DFT results

With r2SCAN with spin–orbit coupling, we obtain for Cu2CdSnSe2S2 (space group C2) (remark: The undoped crystal's own electrons and holes change the coefficient by 10 μV/K or more up to 10¹⁹ per cm³ at 300 K, up to 10²⁰ at 600 K and up to 10²⁰ at 900 K, and the second set's often at heavier doping and lower temperature too. Those values, of which some even have their sign reversed, hang on the gap, and on giving electrons and holes the same relaxation time. r2SCAN usually makes a gap too narrow. HSE06 gives these bands a gap of 0.83 eV) an intrinsic carrier conc. (T = 300 K) of 3.1e+17 cm⁻³, an intrinsic carrier conc. (T = 600 K) of 3.4e+18 cm⁻³ and an intrinsic carrier conc. (T = 900 K) of 1.2e+19 cm⁻³.
Calculations on Sr2PtSnO6 (space group P21/c, No. 14) (300 K) with r²SCAN yield a lattice thermal conductivity κ_L of an individual 100 nm crystallite along the a axis of 2.9 W m⁻¹ K⁻¹, a κ_L along b in a single 100 nm grain of 2.8 W m⁻¹ K⁻¹ and a phonon thermal conductivity in the c direction inside one 100 nm grain of 2.9 W m⁻¹ K⁻¹.